Computed values

PaOCl (C2/m)
functional: r2SCAN+rVV10 shifted to the HSE06 gap
RI at 589 nm (vibration direction 48° from a): 2.45
n at 589 nm along the indicatrix axis 34° from the crystallographic c axis: 2.93
refractive index n$_{b}$ at 589 nm: 3.07